Computed values

LiPF6 [R-3]; DFT (r2SCAN); magnetic moment per atom: 0.00 μ_B/atom
Yb4Bi3 [I-43d]; r²SCAN+rVV10 (remark: the magnetic order is undecided); magnetic moment per atom: 0.13 μ_B/atom
TlBeF3 [P-62m]; r²SCAN+rVV10; magnetic moment per atom: 0.00 μ_B/atom
monoclinic chromous sulfide; hybrid DFT (HSE06); magnetic moment per atom: 0.00 μ_B/atom
potassium hexafluorobismuthate(V) [R-3]; hybrid DFT (HSE06); magnetic moment per atom: 0.00 μ_B/atom
Rh2UO6 [P-31m]; r²SCAN+U; magnetic moment per atom: 0.00 μ_B/atom
LiMn4Zn4Ge4 [Imm2]; DFT (r2SCAN) (remark: the magnetic order is undecided); magnetic moment per atom: 0.00 μ_B/atom
Zr2TaTe2 [I4/mmm]; DFT-PBE; magnetic moment per atom: 0.00 μ_B/atom
KSb [P2_1/c]; DFT (r2SCAN); magnetic moment per atom: 0.00 μ_B/atom
Hg2GeO4 [I4_1/a]; r²SCAN+U; magnetic moment per atom: 0.00 μ_B/atom
Zn2ScF7 [I4/mmm]; DFT (r2SCAN); magnetic moment per atom: 0.00 μ_B/atom
CsPbBiBr6 [P-1]; r²SCAN+rVV10; magnetic moment per atom: 0.00 μ_B/atom
PtBe2 [I4/mmm]; DFT (r2SCAN); magnetic moment per atom: 0.00 μ_B/atom
RbHfOF3 [P2_1/m]; DFT (r2SCAN); magnetic moment per atom: 0.00 μ_B/atom
YCr2O6 [P-31m]; r²SCAN+U; magnetic moment per atom: 0.33 μ_B/atom
Cs2SrPbSn3 [P2_1/m]; DFT (r2SCAN); magnetic moment per atom: 0.00 μ_B/atom